SrIrAs (space group Pnma, orthorhombic) was studied in r2SCAN+rVV10, where its calculated density equals 8.29 g/cm3, its cohesive energy per atom equals 4.95 eV per atom and its density of states at the Fermi energy equals 0.076 per eV per atom.
Within r2SCAN+rVV10, Cs2AuScI6 (space group P4/mmm) is found to have a calculated density of 5.22 g/cm3 and a cohesive energy per atom of 3.07 eV per atom.
KMoAsO6 (space group P312, trigonal) was studied in r2SCAN meta-GGA, where its calculated density equals 3.88 g/cm3, its energy above the convex hull of competing phases equals 100 meV/atom and its cohesive energy per atom equals 4.69 eV per atom.
LaAcGa2O6 (space group Imm2, orthorhombic) was studied in r2SCAN meta-GGA, where its calculated density equals 8.27 g/cm3 and its cohesive energy per atom equals 5.98 eV per atom.
SrRu2As2 (space group I4/mmm, tetragonal) was studied in r2SCAN meta-GGA, where its calculated density equals 7.34 g/cm3, its energy above the convex hull of competing phases equals -117 meV/atom, its cohesive energy per atom equals 4.79 eV per atom and its density of states at the Fermi energy equals 0.33 per eV per atom.
Hg4ScF5 (space group Cmmm) was studied in rev-vdW-DF2, where its calculated density equals 8.05 g/cm3 and its energy above the convex hull of competing phases equals 38 meV/atom.
NaSn (space group Cmcm, orthorhombic) was studied in r2SCAN meta-GGA, where its calculated density equals 4.24 g/cm3, its energy above the convex hull of competing phases equals 50 meV/atom, its cohesive energy per atom equals 2.38 eV per atom and its density of states at the Fermi energy equals 0.25 per eV per atom.
LaRuOsGe2 (space group I-4m2, tetragonal) was studied in r2SCAN+rVV10, where its calculated density equals 10.25 g/cm3, its energy above the convex hull of competing phases equals 9 meV/atom, its cohesive energy per atom equals 6.13 eV per atom and its density of states at the Fermi energy equals 0.42 per eV per atom.
tetragonal titanium hydride was studied in r2SCAN meta-GGA, where its calculated density equals 3.89 g/cm3, its energy above the convex hull of competing phases equals -64 meV/atom, its cohesive energy per atom equals 3.66 eV per atom and its density of states at the Fermi energy equals 0.29 per eV per atom. Experiment gives it a density of 3.91 g/cm³ (face-centred tetragonal). Experiment gives TiH2 (phase not stated) a cohesive energy of 3.59 eV per atom.
sodium aluminum sulfate (space group P1, triclinic) (non-spin-polarized) was studied in r2SCAN meta-GGA, where its calculated density equals 2.85 g/cm3 and its cohesive energy per atom equals 4.77 eV per atom. In experiments on NaAl(SO4)2 (phase not stated), the density is 2.85 g/cm³.
BaSrSb2O6 (space group R3) was studied in r2SCAN meta-GGA, where its calculated density equals 6.31 g/cm3, its energy above the convex hull of competing phases equals 125 meV/atom and its cohesive energy per atom equals 4.78 eV per atom.
Within r2SCAN+D4, TiIrBi (space group F-43m) is found to have a calculated density of 12.22 g/cm3 and an energy above the convex hull of competing phases of 80 meV/atom.
NaGa5Ti2O12 (space group Pbam, orthorhombic) was studied in r2SCAN meta-GGA, where its calculated density equals 4.99 g/cm3, its energy above the convex hull of competing phases equals -3 meV/atom and its cohesive energy per atom equals 5.40 eV per atom.
Ca4N (space group P-3m1, trigonal) was studied in BEEF-vdW, where its calculated density equals 1.87 g/cm3 and its density of states at the Fermi energy equals 0.59 per eV per atom.
Within r2SCAN+rVV10, zinc cyanamide (space group R-3m, rhombohedral) is found to have a calculated density of 4.18 g/cm3 and a cohesive energy per atom of 4.88 eV per atom.
K2NaPO4 (space group I-4, tetragonal) was studied in r2SCAN+rVV10, where its calculated density equals 2.69 g/cm3, its energy above the convex hull of competing phases equals 32 meV/atom and its cohesive energy per atom equals 4.63 eV per atom.
Within r2SCAN meta-GGA, lithium fluoride (space group R3m, rhombohedral) is found to have a calculated density of 2.31 g/cm3 and a cohesive energy per atom of 4.36 eV per atom. As measured, LiF (Fm-3m) has a density of 2.64 g/cm³ (single crystal, 295.4 K) and a cohesive energy of 849 kJ/mol, or 4.4 eV per atom (enthalpy of atomization).
YRhO3 (space group Pnma) was studied in r2SCAN meta-GGA, where its calculated density equals 6.98 g/cm3, its energy above the convex hull of competing phases equals -45 meV/atom and its cohesive energy per atom equals 6.06 eV per atom.
Lu2Zr3O9 (space group P1, triclinic) was studied in r2SCAN meta-GGA, where its calculated density equals 7.46 g/cm3, its energy above the convex hull of competing phases equals 11 meV/atom and its cohesive energy per atom equals 7.45 eV per atom.
Within DFT (PBEsol), HgGa3 (space group R-3m, rhombohedral) is found to have a calculated density of 8.86 g/cm3 and a density of states at the Fermi energy of 0.35 per eV per atom.
Ta3Ru4Ga (space group Im-3m, cubic) was studied in r2SCAN meta-GGA, where its calculated density equals 13.92 g/cm3, its cohesive energy per atom equals 6.92 eV per atom and its density of states at the Fermi energy equals 0.738 per eV per atom.
Within r2SCAN meta-GGA, sodium dithiophosphate (space group Pnma, orthorhombic) is found to have a calculated density of 2.23 g/cm3, an energy above the convex hull of competing phases of 64 meV/atom and a cohesive energy per atom of 3.95 eV per atom.
Th4PdZn (space group I422, tetragonal) was studied in r2SCAN meta-GGA, where its calculated density equals 11.44 g/cm3, its energy above the convex hull of competing phases equals 6 meV/atom, its cohesive energy per atom equals 5.22 eV per atom and its density of states at the Fermi energy equals 1.15 per eV per atom.
Bi2CI2 (space group P-3m1, trigonal) was studied in r2SCAN+rVV10, where its calculated density equals 7.96 g/cm3, its energy above the convex hull of competing phases equals 728 meV/atom, its cohesive energy per atom equals 2.69 eV per atom and its density of states at the Fermi energy equals 0.04 per eV per atom.